Computed values

| formula | space group | case | method | ionization energy [eV] |
|---|---|---|---|---|
| K₂TaNbO₆ | No. 99 | (110) facet | r2SCAN meta-GGA | 6.25 |
| AgAlSnSe4 | Imma | (100) surface | r2SCAN meta-GGA | 5.56 |